Relaxed structures from a DFT study of I on Sb's site in Al8SbAs7 (F-43m)

They can include metastable forms and reference structures, such as a clean host or a free molecule. Learned potentials proposed many of the starting structures, and made any amorphous part.

A periodic cell (Al32As28ISb3, charge +1, net moment 1 μB), relaxed in DD-RSH-CAM:
64
Lattice="0 11.485 0 -11.485 0 0 0 0 11.485" pbc="T T T"
As -2.877 2.875 0.031
As -8.614 8.612 0.031
I -0.011 11.477 0.007
Al -4.332 1.433 1.436
Al -1.442 4.325 1.436
Al -10.057 7.157 1.436
Al -7.163 10.047 1.436
Al -7.249 4.239 1.511
Al -4.256 7.233 1.51
Al -9.835 1.654 1.648
Al -1.646 9.844 1.64
As -2.882 0.031 2.877
As -5.736 2.87 2.869
As -0.037 2.876 2.872
As -2.875 5.735 2.87
As -8.619 5.753 2.869
As -11.458 8.607 2.876
As -5.755 8.614 2.87
As -8.614 11.452 2.872
Al -7.244 1.504 4.241
Al -9.985 4.245 4.241
Al -1.442 1.433 4.327
Al -4.314 4.306 4.309
Al -7.183 7.175 4.309
Al -1.515 7.233 4.251
Al -10.057 10.047 4.327
Al -4.256 9.974 4.251
Sb -5.75 0 5.744
As -0.003 0.001 5.741
As -8.612 2.877 5.741
As -2.875 2.87 5.731
As -5.744 5.745 5.739
Sb -0.004 5.739 5.745
As -8.619 8.615 5.73
As -2.875 8.614 5.749
Al -10.05 1.44 7.15
Al -4.247 1.504 7.238
Al -1.516 4.24 7.244
Al -7.179 4.31 7.174
Al -9.985 7.242 7.238
Al -4.314 7.175 7.178
Al -7.249 9.973 7.244
Al -1.442 10.047 7.158
As -8.613 0.043 8.607
As -11.447 2.877 8.607
As -5.746 2.877 8.607
As -8.612 5.743 8.607
As -2.874 5.753 8.614
As -5.736 8.615 8.614
As -0.037 8.611 8.608
As -2.878 11.453 8.608
Al -1.652 1.651 9.832
Al -9.836 9.836 9.831
Al -7.156 1.439 10.044
Al -4.247 4.246 9.98
Al -10.05 4.333 10.044
Al -7.244 7.242 9.979
Al -1.442 7.157 10.051
Al -4.332 10.047 10.051
As -8.613 2.877 11.441
As -5.746 0.001 11.483
Sb -5.75 5.739 11.484
As -0.003 5.742 11.483
As -2.882 8.607 11.453

A periodic cell (Al32As28ISb3), relaxed in DD-RSH-CAM:
64
Lattice="0 11.485 0 -11.485 0 0 0 0 11.485" pbc="T T T"
I -11.455 0.035 0.036
As -2.87 2.871 0.004
As -8.618 8.62 0.004
Sb -5.831 5.658 0.093
Al -4.306 1.43 1.433
Al -1.458 4.334 1.431
Al -10.059 7.183 1.433
Al -7.156 10.031 1.431
Al -4.285 7.204 1.49
Al -7.388 4.102 1.612
Al -1.595 9.895 1.566
Al -9.375 2.114 2.107
As -0.097 2.879 2.846
As -8.61 11.393 2.846
As -2.864 0.015 2.866
As -5.674 2.859 2.881
As -8.63 5.815 2.881
As -2.875 5.757 2.87
As -11.474 8.626 2.866
As -5.732 8.614 2.87
Al -7.311 1.556 4.164
Al -9.934 4.178 4.164
Al -1.44 1.448 4.32
Al -4.29 4.309 4.314
Al -7.18 7.199 4.314
Al -1.491 7.227 4.263
Al -10.041 10.05 4.32
Al -4.262 9.998 4.263
As -11.477 0.013 5.734
Sb -5.775 0.05 5.709
Sb -11.44 5.714 5.709
As -5.746 5.743 5.737
As -2.874 8.615 5.747
As -8.6 2.889 5.777
As -2.869 2.874 5.75
As -8.615 8.62 5.75
Al -1.432 10.058 7.147
Al -10.042 1.448 7.161
Al -4.255 1.493 7.229
Al -7.174 4.315 7.196
Al -1.499 4.269 7.226
Al -9.996 7.234 7.229
Al -4.318 7.172 7.175
Al -7.22 9.99 7.226
As -8.609 0.021 8.604
As -11.468 2.881 8.604
As -5.73 2.878 8.612
As -2.886 5.747 8.621
As -8.612 5.759 8.612
As -5.742 8.604 8.621
As -0.036 8.617 8.611
As -2.872 11.453 8.612
Al -1.585 1.582 9.885
Al -9.907 9.905 9.885
Al -7.158 1.437 10.033
Al -10.052 4.331 10.033
Al -4.282 4.27 10.015
Al -7.22 7.207 10.015
Al -1.442 7.154 10.053
Al -4.335 10.047 10.053
As -8.664 2.825 11.359
As -5.743 0.003 11.484
As -0.001 5.746 11.484
As -2.892 8.597 11.458
